| crystal | space group | system | method | remark | initial-state Sc 2p core-level shift ΔEB with respect to the perfect crystal for the atom at 1.4 Å from the defect centre [eV] | initial-state Sc 2p core-level shift ΔEB with respect to the perfect crystal for the atom at 2.8 Å from the defect centre [eV] | initial-state Sc 2p core-level binding energy shift relative to pristine bulk for an atom 2.9 Å from the defect center (3rd highest value among 3 inequivalent site types at that distance) [eV] | initial-state Sc 2p core-level binding energy shift relative to the pristine crystal for an atom 2.9 Å from the defect center (2nd highest value among 3 inequivalent site types at that distance) [eV] | initial-state Sc 2p ΔBE referenced to the defect-free host (1 atom, distance to defect center 2.9 Å, algebraic maximum over 3 nonequivalent sites at that distance) [eV] | initial-state Sc 2p core-level shift ΔEB with respect to the perfect crystal for the atom at 3.6 Å from the defect centre [eV] |
|---|---|---|---|---|---|---|---|---|---|---|
| cubic Sc2O3 | Ia-3, no. 206 | F–vacancy complex (F_O–Va_O), charge state -3 | r2SCAN | such values missed their lab check, which had only other elements | -1.48 | -0.27 | -1.01 | -0.94 | -0.33 | -1.12 |